- NiPtBi2O8 in P2/m, neutral Ni-on-Bi antisite, 24-atom cell: r2SCAN (remark: doubtful) net spin moment of the cell 5.495 μB